Compound	Space group	Functional	Remark	net magnetization [μ_B/atom]
AlScN$_2$	P3m1	HSE	-	0.00
MnLa$_2$CaO	P4/mmm	r²SCAN	-	0.00
copper hydride	P6$_3$mc	r²SCAN	-	0.00
LuSmP$_2$	R-3m	r²SCAN	4f moments left out	0.00
LuCo2B6	Immm	r²SCAN	-	0.00
Cu2CdO3	Pmmn	r²SCAN	-	0.00
iridium diphosphide	P2$_1$/c	r²SCAN	-	0.00
LuBiBr6	R3	GGA-PBE	-	0.00
Cu$_3$LaO$_4$	Pm-3n	GGA-PBE	-	0.00
C$_5$H$_{10}$PN	Cm	r2SCAN+D4	-	0.00
radium fluoride	P4/nmm	r2SCAN0	-	0.00
Ag2MnF6	P-3m1	GGA-PBE	-	0.00
MoBa$_5$Si$_2$O$_{12}$	C2	r²SCAN	-	0.00
Ga$_5$AgGd$_3$	R32	r²SCAN	-	2.46
PdBeF$_6$	P-1	r2SCAN+rVV10	-	0.00
CrNiCs$_2$Cl$_6$	C2/m	r2SCAN+U	the magnetic order is undecided	0.20
Ac$_2$O$_5$NI	P4bm	r2SCAN+rVV10	-	0.00
ZnTl$_2$Br$_4$	Fd-3m	r2SCAN+rVV10	-	0.00
RbNaRuO3	Cmcm	r²SCAN	-	0.00
NbK$_3$O$_4$	I-42m	r²SCAN	-	0.00
Ni$_6$GeBi$_3$S$_4$	Cm	r2SCAN+rVV10	-	0.00
cadmium telluride	P-3m1	r2SCAN+rVV10	-	0.00
LiMnO2	C2	r²SCAN	-	0.00
MnLiSb	P4/nmm	GGA-PBE	-	0.00
CoMnY$_2$Si$_2$	P4/nmm	r²SCAN	-	0.00
BaEr₂CoO₅	Immm, no. 71	r2SCAN+U	4f moments left out	0.00
thallium cadmium fluoride	Pm-3m	GGA-PBE	-	0.00
Ir$_2$YCa$_6$	C2/c	GGA-PBE	-	0.00
AlPtTi$_6$N$_2$	Fm-3m	r²SCAN	-	0.15
MnLi$_2$Te$_2$	P-42m	r²SCAN	-	0.00
IrPdF$_7$	Imma	GGA-PBE	-	0.00
GaPd$_2$La	Pnma	r²SCAN	-	0.00